{"formula": "4H-PbI2", "xc": "r²SCAN+rVV10", "lattice thermal conductivity in its best direction at 300 K by the Boltzmann equation in r2SCAN [W/(m K)]": 0.86}
{"formula": "half-Heusler ScPtSb", "case": "temperature: 300", "xc": "r2SCAN", "lattice thermal conductivity in its best direction at 300 K by the Boltzmann equation in r2SCAN [W/(m K)]": 12.10, "mean lattice thermal conductivity with one isotope of each element at 300 K by the Boltzmann equation in r2SCAN [W/(m K)]": 12.17, "share of the heat-carrying phonons' scattering that is by four-phonon collisions at 300 K by the Boltzmann equation in r2SCAN [%]": 4.4, "free path beyond which half of the heat is carried at 300 K by the Boltzmann equation in r2SCAN [nm]": 83.2, "lattice thermal conductivity along a at 300 K by the Boltzmann equation in r2SCAN [W/(m K)]": 12.10, "lattice thermal conductivity along b at 300 K by the Boltzmann equation in r2SCAN [W/(m K)]": 12.10}
{"formula": "hexagonal YGaO3", "sg": "P63cm", "xc": "r2SCAN", "lattice thermal conductivity in its best direction at 300 K by the Boltzmann equation in r2SCAN [W/(m K)]": 14.66}
{"formula": "chalcopyrite MgSnP2", "xc": "r2SCAN", "lattice thermal conductivity in its best direction at 300 K by the Boltzmann equation in r2SCAN [W/(m K)]": 21.53}
{"formula": "orthorhombic magnesium cadmium telluride (Mg2CdTe3)", "sg": "Imm2", "case": "temperature: 300", "xc": "r²SCAN+rVV10", "lattice thermal conductivity in its best direction at 300 K by the Boltzmann equation in r2SCAN [W/(m K)]": 6.18, "mean lattice thermal conductivity with one isotope of each element at 300 K by the Boltzmann equation in r2SCAN [W/(m K)]": 5.51, "share of the heat-carrying phonons' scattering that is by four-phonon collisions at 300 K by the Boltzmann equation in r2SCAN [%]": 19.5, "free path beyond which half of the heat is carried at 300 K by the Boltzmann equation in r2SCAN [nm]": 145.6, "lattice thermal conductivity along a at 300 K by the Boltzmann equation in r2SCAN [W/(m K)]": 6.18, "lattice thermal conductivity along b at 300 K by the Boltzmann equation in r2SCAN [W/(m K)]": 4.89}
{"formula": "rhombohedral ordered Ga0.2Al0.8Sb", "sg": "R3m", "case": "temperature: 300", "xc": "r2SCAN", "lattice thermal conductivity in its best direction at 300 K by the Boltzmann equation in r2SCAN [W/(m K)]": 42.87, "mean lattice thermal conductivity with one isotope of each element at 300 K by the Boltzmann equation in r2SCAN [W/(m K)]": 39.19, "share of the heat-carrying phonons' scattering that is by four-phonon collisions at 300 K by the Boltzmann equation in r2SCAN [%]": 17.3, "free path beyond which half of the heat is carried at 300 K by the Boltzmann equation in r2SCAN [nm]": 404.5, "lattice thermal conductivity along a at 300 K by the Boltzmann equation in r2SCAN [W/(m K)]": 42.87, "lattice thermal conductivity along b at 300 K by the Boltzmann equation in r2SCAN [W/(m K)]": 42.87}
{"formula": "monoclinic CaSmMgNbO6", "sg": "Pc", "xc": "r2SCAN", "lattice thermal conductivity in its best direction at 300 K by the Boltzmann equation in r2SCAN [W/(m K)]": 3.65}
{"formula": "Ca3Al2O6", "sg": "I4/mmm", "xc": "r²SCAN+rVV10", "lattice thermal conductivity in its best direction at 300 K by the Boltzmann equation in r2SCAN [W/(m K)]": 9.18}